DFT results

r²SCAN+SOC run on famatinite-type Cu3SbSe4, hole transport (remark: The undoped crystal's own electrons and holes change the coefficient by 10 μV/K or more up to 10²¹ per cm³ at 300 K, up to 10²¹ at 600 K and up to 10²¹ at 900 K, and the second set's often at heavier doping and lower temperature too. Those values hang on the overlap, and on giving electrons and holes the same relaxation time. r2SCAN can close a real gap. HSE06 gives these bands no gap) finished: Seebeck coefficient at 900 K (doping 1e+18 per cm³) = 44 μV/K, Seebeck coefficient at 900 K (doping 1e+19 per cm³) = 44 μV/K, Seebeck coefficient at 900 K (doping 1e+20 per cm³) = 46 μV/K, Seebeck coefficient at 900 K (doping 1e+21 per cm³) = 57 μV/K
r²SCAN+SOC run on silver metasilicate in P212121, hole transport (remark: The undoped crystal's own electrons and holes change the coefficient by 10 μV/K or more up to 10¹⁹ per cm³ at 900 K, and the second set's often at heavier doping and lower temperature too. Those values, of which some even have their sign reversed, hang on the gap, and on giving electrons and holes the same relaxation time. r2SCAN usually makes a gap too narrow. HSE06 gives these bands a gap of 2.00 eV) finished: Seebeck coefficient at 900 K (doping 1e+18 per cm³) = -188 μV/K, Seebeck coefficient at 900 K (doping 1e+19 per cm³) = 551 μV/K, Seebeck coefficient at 900 K (doping 1e+20 per cm³) = 390 μV/K, Seebeck coefficient at 900 K (doping 1e+21 per cm³) = 201 μV/K
r2SCAN run on BaMg2As2O8 in R-3 finished: strongest Raman line = 829 cm-1, strongest Raman line percent of area = 46, strongest Raman line efficiency = 150 ×10⁻⁹ per cm per sr, total Raman efficiency = 320 ×10⁻⁹ per cm per sr, mean electronic permittivity = 2.99
r2SCAN run on VBaN2 in Cmce finished: rms displacement along one axis at 298 K (Ba) = 0.092 Å, rms displacement along one axis at 298 K (V) = 0.075 Å, rms displacement along one axis at 298 K (N) = 0.099 Å